Ni/wurtzite ZnO(10-10) (single adatom, bare surface); r2SCAN+rVV10 (remark: the adatom is metastable, as it's lower once it enters or rearranges the surface); adatom–O bond length (shortest) at the most stable site 1.96 Å; adatom z coordinate at its ground-state site, with the clean surface's topmost atom at z = 0 1.24 Å; Bader charge at the most stable site 0.45 e; Hirshfeld spin moment (absolute value) of the adsorbed atom at its global-minimum adsorption site 1.43 μB